First-principles data

PBEsol gives LaPbSbO6 in P312 (at 5 GPa) (remark: without LO-TO splitting) a highest Γ-point phonon frequency of 669 cm-1.

PBEsol predicts that InBi (indium monobismuthide) in P4/nmm, No. 129 (+0.8% equibiaxial strain in (001)) (remark: without LO-TO splitting) has a highest Γ-point phonon frequency of 114 cm-1.

PBEsol gives Pd3Si in Pm-3m (on the lattice of Ni3Si) (remark: without LO-TO splitting) a highest Γ-point phonon frequency of 450 cm-1.

rVV10 predicts that LaSc<sub>2</sub>F<sub>3</sub>At<sub>6</sub> in Cm, No. 8 (remark: without LO-TO splitting) has a highest Γ-point phonon frequency of 272 cm-1.